Calculated properties

Mg2BrCl3 (R-3m, rhombohedral), H_i, at the chemical potential limit most favorable to the defect by r2SCAN+rVV10 with HSE06 band edges -> ΔE_f(q = +1) with the Fermi energy at the VBM -0.60 eV, ΔE_f(q = 0) with the Fermi energy at the VBM 3.08 eV, ΔE_f(q = -1) with the Fermi energy at the VBM 6.99 eV
anatase TiO2 (I41/amd, tetragonal), P_i by r2SCAN with HSE06 band edges (remark: further charges may be stable) -> (+5/+4) transition level above the valence band 3.53 eV, (+5/+4) transition level below the conduction band 0.11 eV